## KRbNaIrBr6 in Cm
DFT-HSE06 results
remark: doubtful: it includes the strain energy of another functional's geometry
energy of mixing from Rb2NaIrBr6 and K2NaIrBr6 in the P-3m1 structure: 0.306 meV/atom